{"formula": "AlInAs2(100) [zincblende (110)] on top of ZnGa2O4(110), lattice match 2", "xc": "r2SCAN+rVV10 with HSE06 band edges", "hole barrier from the film into the substrate [eV]": 3.15, "electron barrier from the substrate into the film [eV]": 0.130}
{"formula": "Li3NbO4(110) on top of TiO2(101) (P4_2/mnm)", "xc": "r2SCAN+rVV10 with HSE06 band edges", "hole barrier from the film into the substrate [eV]": -0.631, "electron barrier from the substrate into the film [eV]": 1.48}
{"formula": "tetragonal ZrO2(001) on top of CaSb2O6(10-12)", "xc": "r2SCAN+rVV10 with HSE06 band edges", "hole barrier from the film into the substrate [eV]": 0.655, "electron barrier from the substrate into the film [eV]": 1.54}
{"formula": "PbTi3O7(001) on top of Si(111)", "xc": "r2SCAN+rVV10 with HSE06 band edges", "hole barrier from the film into the substrate [eV]": -2.36, "electron barrier from the substrate into the film [eV]": -0.186}
{"formula": "tetragonal GeO2(101) on top of monoclinic BiVO4(11-1)", "xc": "r2SCAN+rVV10 with HSE06 band edges", "hole barrier from the film into the substrate [eV]": -0.933, "electron barrier from the substrate into the film [eV]": -0.322}
{"formula": "SrZn2As2(10-11) on top of ScAlN2(110) [wurtzite (10-10)]", "xc": "r2SCAN+rVV10 with HSE06 band edges", "hole barrier from the film into the substrate [eV]": 2.15, "electron barrier from the substrate into the film [eV]": -0.972}
{"formula": "ilmenite-type CaSnO3(01-12) on top of AlP(110)", "xc": "r2SCAN+rVV10 with HSE06 band edges", "hole barrier from the film into the substrate [eV]": -2.83, "electron barrier from the substrate into the film [eV]": -0.297}
{"formula": "CaTa4O11(10-12) on top of hexagonal MoS2(0001)", "xc": "r2SCAN+rVV10 with HSE06 band edges", "hole barrier from the film into the substrate [eV]": -1.49, "electron barrier from the substrate into the film [eV]": 2.01}